In9Ir2Ba (P6/mmm, No. 191), r2SCAN-optimized geometry by r2SCAN → v_F (Fermi-surface average) 7.02 ×10⁵ m/s